GGA-PBEsol gives diffusion of O interstitials along the Σ3 (112) symmetric tilt boundary with [1-10] tilt axis in CsCl-type IrAl (remark: not checked against measurements) a defect segregation energy, E_seg, from the IrAl bulk to the boundary (negative for attraction) of -1.64 eV.